Compound	Symmetry	Case	Functional	Result
TiMoRuTe	P4/nmm	-	r²SCAN	shear elastic modulus 85 GPa; Young's modulus E 223 GPa
wurtzite MgS	P63mc	temperature: 300, grain: 20	r²SCAN+rVV10	lattice thermal conductivity along the most conductive direction at 300 K (BTE, r2SCAN) 40.06 W/(m K); κ_L (avg., isotopically pure, 300 K, r2SCAN-BTE) 40.71 W/(m K); τ_4ph⁻¹/τ_tot⁻¹ for heat-carrying modes (r2SCAN-BTE, T = 300 K) 14.4 %; thermal-conductivity-weighted median phonon mean free path at 300 K from r2SCAN BTE calculations 65.5 nm; lattice thermal conductivity along the a axis at 300 K from the Boltzmann transport equation with r2SCAN 37.75 W/(m K); lattice thermal conductivity along the b axis at 300 K (BTE, r2SCAN) 37.75 W/(m K)
BeB2CN4	I-42m	-	r²SCAN	crystal density 3.43 g/cc; decomposition energy ΔE_d (compound minus competing phases) 98 meV atom⁻¹; cohesive energy E_c 6.26 eV atom⁻¹
β-SO3	P21/c	(001) surface	r²SCAN+rVV10	surface energy σ 0.1 J/m^2
MgSi5C5	P3m1	-	r²SCAN	heat of formation -0.2 eV atom⁻¹
NbVZn4Ga2	P4/mmm	spin-orbit: if heavy	phonons alone in r²SCAN, at 300 K	ρ_ph(300 K) 8.71 μΩ-cm; electronic mean free path ℓ at T = 300 K from r²SCAN, with any spin–orbit coupling correction included 21.1 nm
Bi8Zr3Ti5O28	P1	-	r²SCANh	V/N 14 Å³/atom
HfTa2Nb5	R-3m	-	r²SCAN	incompressibility 170 GPa
Ca3MgTe4	Pm-3m	-	HSE06	calculated electronic band gap 1.0 eV
Sr3CuO4F	P4/mbm	-	r²SCAN+U	V/N 14 Å³/atom
HgScTe	P4/nmm	-	r²SCAN	crystal density 8.34 g/cc; decomposition energy ΔE_d (compound minus competing phases) 143 meV atom⁻¹; cohesive energy E_c 3.05 eV atom⁻¹; density of states at the Fermi level 0.82 per eV per atom
CuPtO2	Pmna	-	r²SCAN+rVV10	heat of formation -0.7 eV atom⁻¹